We ran r²SCAN+rVV10//rev-vdW-DF2 on CH3O on rhodium(111) with a Me-amd precoverage of 2.5 per nm² (1.57 nm² cell, Me-amd: N,N'-dimethylacetamidinate) (remark: the same calculation in rev-vdW-DF2 missed its lab check on clean surfaces; the slab's lower magnetic state isn't used) and found that its formation energy relative to CH4(g), H2O(g) and H2(g) is 0.88 eV.
When a-InGaZnO (In:Ga:Zn = 2:1:2) (non-defective) is calculated with HSE06 on r²SCAN geometries (remark: such values missed their lab check, which had only other elements; a learned potential made the glass), the ¹¹⁵In C_Q magnitude averaged over sites and over 7 quenched models is 209 MHz, the lower end of the range of mean ¹¹⁵In C_Q magnitudes across 7 quenched samples is 200 MHz, the largest site-averaged ¹¹⁵In C_Q magnitude among 7 quenched models is 223 MHz and the 1σ configurational spread of the mean ¹¹⁵In quadrupole coupling magnitude C_Q among 7 quenched configurations is 10 MHz.
We ran ωB97M-V//ωB97X-D3(BJ) on the gas-phase proton-transfer reaction Al(CH3)Cl2 + HCl → AlCl3 + CH4 (remark: this method missed its lab check on activation energies) and found that its ΔH‡(298 K) relative to separated reactants on the singlet surface is 14.8 kJ/mol.
We ran ωB97M-V/SMD//B3LYP-D4 on the aqueous cleavage of the Si-C bond of Si(OH)2-CH2 in the ring Si(OH)2CH2(SiH2CH2)2 (a cluster model of SiC or SiCO) by HF2⁻ (3 additional explicit H₂O, etchant at 1 mol L⁻¹, associative reaction path) (remark: this method missed its lab check; the change with temperature is unreliable) and found that its free energy of activation ΔG_act (80 °C, max. rise from reactants or any prior minimum) is 164.2 kJ/mol and its decadic logarithm of the Eyring–Polanyi rate per bond in s⁻¹ at 80 °C with etchant at 1 mol dm⁻³ is -11.4.
When monoclinic HfO2, space group P21/c, doped with thulium (6.25% of cation sites) and containing 1.56% compensating oxygen vacancies (fully relaxed, single Hf30Tm2O63 SQS) is calculated with HSE06 on r²SCAN+rVV10 geometries (remark: not checked against measurements), the relative energy with respect to the ferroelectric Pca2_1 phase is -61.0 meV per formula unit.
When a hydroxyl's O at interstitial H (charge +1) in amorphous indium zinc oxide with an atomic In:Zn ratio of 1:5 is calculated with DFT-r2SCAN (remark: such values missed their lab check; a learned potential made the glass; some sites include a lasting rearrangement of the glass), the average absolute ¹⁷O quadrupole coupling constant C_Q for 27 sites is 4.83 MHz, the minimum absolute nuclear quadrupole coupling constant C_Q of oxygen-17 among 27 sites is 2.77 MHz, the largest absolute ¹⁷O NQCC (C_Q) of 27 oxygen sites is 7.12 MHz, the ¹⁷O NQCC (C_Q) magnitude scatter (1σ, N = 27 sites) is 1.34 MHz, the average absolute ¹⁷O quadrupole coupling constant C_Q for the 6 sites where O is bonded to 1 In and 2 Zn is 4.49 MHz and the size of the quadrupole coupling C_Q of ¹⁷O, mean over the 19 sites where it's bonded to 3 Zn is 4.95 MHz.
We ran r²SCAN ΔSCF on HSE06 geometries on a Si atom (bonded to 1 H at 1.49 Å, 1 O at 1.63 Å and 2 Si at 2.32 to 2.36 Å; bonded to the added H; 1.1 Å into the Si from the interface) at a regular Si-Si bond with added 2 H (charge 0; 1.0 Å into the Si from the interface) in a stack of Si4O5N2/Si(001) stack (remark: atoms' shifts narrowly missed their lab check; one small model of the interface; a bond of the stack has broken; the frozen core made Si's shifts 12% too large in test molecules) and found that its XPS binding-energy shift of Si 2p from the same atom's defect-free value is 0.00 eV.
We ran DD-RSH-CAM on interstitial W in orthorhombic Sb2Se3 [Pnma] (remark: a lower state may be missing; the guest may have taken a host atom's site; spin-orbit coupling matters here, and is left out; less sure for a partly filled d or f shell; this method missed its lab check) and found that its transition level ε(2+/3+) measured from the VBM is 0.87 eV, its transition level ε(2+/3+) measured down from the CBM is 0.50 eV, its transition level ε(1-/2+) measured from the VBM is 1.00 eV and its transition level ε(1-/2+) measured down from the CBM is 0.37 eV.
When the elementary step CoH(PF3)* → Co(PF3)* + H* at the Co/Si-terminated (110) surface of CoSi2 is calculated with RPBE//rev-vdW-DF2 (remark: this method puts whole depositions too far uphill), the reaction energy with each species adsorbed separately is -0.68 eV.
When a K substitutional on Zr in ZrC [Fm-3m] is calculated with DFT-r2SCAN, the Bader charge on K is 0.60 e, the local magnetic moment on K is 0 μ_B, the relaxation volume is 8.8 Å^3 and the nearest K–C separation is 2.53 angstrom.
We ran optB88-vdW//rev-vdW-DF2 on the Cl-transfer step Al(N(CH3)2)3* + CuCl* → Al(N(CH3)2)3Cl* + Cu* on Al/Cu-terminated η2-CuAl(001) (b < c < a axis setting) (remark: the same calculation in rev-vdW-DF2 missed its lab check) and found that its E_a relative to separately adsorbed reactants is 0.98 eV.
We ran PBEsol + harmonic transition-state theory on rescaled r²SCAN geometries and vibrations on S_i migration in TiAlN2 [I41/amd] (S on the N site with that N atom displaced, slowest direction, along [001]) (remark: not checked against measurements; the small cell strains the interstitial, raising its energy; the small cell strains the saddle, raising its energy; one saddle of the network is mostly a move of host atoms, with an assumed prefactor; a lower path may have been missed; most of the impurity would be trapped at vacancies, so a measured diffusivity would be lower) and found that its log₁₀ D (D in m²/s) at 100 °C is -53.5, its log₁₀ D (D in m²/s) at 400 °C is -32.5, its log₁₀ D (D in m²/s) at 800 °C is -22.9, its Arrhenius activation energy E_a of diffusion at 400 °C is 3.46 eV and its log10 of the diffusion pre-exponential factor D_0 (m²/s) at 400 °C is -6.7.
We ran transition-state theory with Eckart tunneling on PBE0-D3(BJ)//ωB97X-D3(BJ) on the gas-phase oxygen transfer CoCl2 + N2O → CoOCl2 + N2 (remark: the same calculation in ωB97M-V missed its lab check on rates; a far lower saddle may exist) and found that its log10 rate constant (cm3 molecule-1 s-1, 100 °C, high-P limit) is -32.7, its log10 rate constant (cm3 molecule-1 s-1, 200 °C, high-P limit) is -28.2, its log10 rate constant (cm3 molecule-1 s-1, 300 °C, high-P limit) is -25.3 and its log10 rate constant (cm3 molecule-1 s-1, 400 °C, high-P limit) is -23.1.
We ran DD-PBE0 on the F_O defect in a-In-Ga-Zn-O with a cation ratio of In:Ga:Zn = 1:2:1 (site: O, original bonds: O–Ga 1.85 Å, O–Ga 1.86 Å, O–In 2.22 Å) (remark: a learned potential made the glass; not checked against measurements; one site in one model) and found that its Fermi level, counted upwards from the conduction band minimum, at which the ion takes two electrons and parts into a neutral O vacancy and a distant ion (charge +1) is 0.29 eV.
When the recoil ejection of AlCl from the surface of initially bare Al(111), then modified (added Cl: 3.6 per nm²) (kick along the outward normal to the group fragment of 1 Al and 1 Cl as a whole with ligands that it shared with its neighbours, which has 8 Al-Al and 1 Cl-Al bonds to the surface and whose Al lies 3.55 Å below the highest atom, 0.83 nm² cell at 0 K, one trajectory after a recoil of 4.001 eV) is calculated with r²SCAN molecular dynamics, the kinetic energy of the fragment of 1 Al and 1 Cl along the normal (at 159.52 fs) is 0.57 eV, the kinetic energy of the fragment of 1 Al and 1 Cl along the normal (at 198.48 fs) is 0.44 eV, the kinetic energy of the fragment of 1 Al and 1 Cl along the normal (at 245.23 fs) is 0.38 eV and the kinetic energy of the fragment of 1 Al and 1 Cl along the normal (at 288.08 fs) is 0.44 eV.
We ran RPBE//rev-vdW-DF2 on the reaction HCOOH* → HCOO* + H* on Ru(0001) precovered with 2.9 CH2CHCH2 per nm² (1.02 nm² cell) (remark: not checked against measurements) and found that its reaction energy with each species adsorbed separately is -0.96 eV.